First-principles data

We ran HISS on H_i in a-In-Mg-O (In:Mg = 5:1) (realization no. 5 of the 145-atom cell, electron chemical potential at the CBM, atomic reference ½H2) (remark: a learned potential made the glass; not checked against measurements) and found that its formation energy at the most stable site in charge state +1 is -1.29 eV, its formation energy at the most stable site in charge state -1 (hydride only at charge -1) is 0.60 eV and its minimum formation energy across sites in the -1 charge state (O–H configuration with two electrons trapped nearby) is 0.29 eV.